Simulation summary

Magnéli phase V<sub>9</sub>O<sub>17</sub> ((001) plane strained biaxially by +1.5%) was studied in LDA (remark: doubtful: the cells may differ in a second way, such as a distortion that only some of them made, so their differences needn't come from the stated change), where its density of states within about 0.4 eV of the Fermi level equals 0.593 states/eV per atom and its largest spin moment on one atom equals 1.323 μB.